Computed values

| Compound | Symmetry | System | Theory | Remark | Result |
|---|---|---|---|---|---|
| reaction Ir(EtCp)(cod)* + H* → Ir(cod)* + EtCpH* on Ir(211) | - | EtCpH: 1-ethylcyclopentadiene, cod: 1,5-cyclooctadiene | r2SCAN+rVV10//rev-vdW-DF2 | the same calculation in rev-vdW-DF2 missed its lab check; an adsorbate's ring lies on the surface, and has nearly left its metal; the saddle is only one stage's, and another may be higher; the barrier may be far too high, as the path may not begin at the reactant's lowest pose; DFT didn't follow the whole path | activation energy E<sub>a</sub> (reference: reactants adsorbed separately) 1.56 eV |
| CdMg<sub>3</sub>Te<sub>4</sub> | P-43m, #215 | Re atom occupying a Mg lattice site, alloy with an ordered atomic arrangement | r2SCAN+rVV10 with HSE06 band edges | such peaks were too low in GaN | emission maximum assuming radiative electron capture by a center of charge +2 1.94 eV |
| ZrCl<sub>4</sub>* + H* → ZrCl<sub>3</sub>* + HCl* step on Al-terminated ZrAl<sub>3</sub>(110) with the D0₂₃ structure | - | - | optB88-vdW//rev-vdW-DF2 | this method puts whole depositions too far uphill | reaction energy for separately adsorbed reactants and products 2.37 eV |
| amorphous In-Ga-Zn-O (In:Ga:Zn = 10:1:1) | - | O atom (bonded to 4 In; 3.94 Å from the defect) at interstitial H (charge -1; as H on metal; nearest metals In at 1.8 Å, In at 2.6 Å, In at 2.9 Å, In at 3.0 Å and In at 3.1 Å) | LAK on r2SCAN geometries | such values missed their lab check; a learned potential made the glass; the structure isn't a minimum in HSE06; usually not the lowest form at this charge | ¹⁷O quadrupolar coupling constant C_Q 1.55 MHz |
| CHOH on Ru(10-15) with 2.4 Me-amd nm⁻² preadsorbed | - | 1.69 nm² cell, Me-amd: N,N'-dimethylacetamidinate | RPBE//rev-vdW-DF2 | the same calculation in rev-vdW-DF2 missed its lab check on clean surfaces | formation energy taking CH<sub>4</sub>(g), H<sub>2</sub>O(g) and H<sub>2</sub>(g) as reference states 2.40 eV |
| α-cristobalite SiO<sub>2</sub>(101) terminated by 4.9 non-geminal single silanol groups per nm² | - | reaction O-Sb(OEt)2* + Sb(SiMe3)3 → O-Sb(OEt)(Sb(SiMe3)2)* + SiMe3(OEt) (ligand swap with a co-reactant; following O-H* + Sb(OEt)3 → O-Sb(OEt)2* + EtOH; the grafted Sb is bonded to one O of the surface), surface cell area 1.63 nm² | HSE06-D3(BJ)//r2SCAN+rVV10 | not checked against measurements | adsorption energy before reaction, E(adsorbed) − E(separated) -1.08 eV; reaction energy from separated reactants to separated products -0.87 eV; reaction energy at the most stable site found, from separated reactants to separated products -1.20 eV; ΔE<sub>rxn</sub> from the separated reactants to the adsorbed products, prior to desorption -0.65 eV |
| amorphous Ga-Zn mixed oxide with a molar Ga-to-Zn ratio of 5:1 | - | O atom (neighbours Ga at 1.85 Å (which has 5 O), Ga at 1.86 Å (5 O), Zn at 1.99 Å (4 O)), pristine, quenched model 1, 1 eV broadening, energies calibrated against the measured ZnO peak | LAK with a full core hole on r2SCAN geometries | such values missed their lab check; a learned potential made the glass | leading-edge position of the O K-edge XAS at σ<sub>abs</sub> = 0.25 Mb 532.46 eV; O K-edge XAS centroid (528–548 eV) 538.99 eV; 1st peak energy in O K-XANES (of 4 peaks) 535.0 eV; O K-edge absorption peak energy (2nd of 4 peaks) 537.8 eV; position of the 3rd of 4 oxygen K-edge X-ray absorption peaks 539.3 eV; E<sub>peak</sub> (O K-edge XAS, peak 4 of 4) 544.2 eV |
| SnS-type SiGeSeTe monolayer with Si and Se on top and Ge and Te on the bottom | - | polar distortion along zigzag, clamped to the polar-phase lattice constants | r2SCAN | not checked against measurements; the gap closes away from the polar form, so it's sensitive to the k-mesh | E − E<sub>polar</sub> 853.48 meV per 4-atom cell |
| Y/W co-substituted Pca2₁ HfO<sub>2</sub> (Y on 6.25% of cation sites, W on 3.12% of cation sites) | - | stress-free, single Hf<sub>29</sub>Y<sub>2</sub>WO<sub>64</sub> special quasirandom structure, lowest-barrier path found without constraints for polarization reversal in 32 formula units | r2SCAN+rVV10 | not checked against measurements | energy barrier to polarisation reversal, ΔE<sub>b</sub> 52.0 meV per formula unit |
| the gas-phase dissociation NbF5(NHMe2)⁺ (in loosely held pieces) → NbF4(NHMe2) + F⁺ | - | - | ωB97M-V//ωB97X-D3(BJ) | not checked against measurements | ΔE<sub>diss</sub>(0 K) 13.68 eV |
| Ta<sub>4</sub>N<sub>3</sub> | I4/mmm, #139 | Be interstitial, defect rock salt, vacancies ordered | PBEsol on r2SCAN geometries | not checked against measurements | solution energy of Be relative to bulk Be 1.34 eV |
| CH<sub>3</sub>CH<sub>2</sub>OH on PF<sub>3</sub>-precovered Mo(110) (3.6 PF<sub>3</sub>/nm²) | - | 1.12 nm² surface supercell | r2SCAN+rVV10//rev-vdW-DF2 | the same calculation in rev-vdW-DF2 missed its lab check on clean surfaces | adsorption energy E<sub>ads</sub> (negative = bound) -1.29 eV; ΔΔE_ads vs. clean surface (positive = weaker binding) -0.21 eV |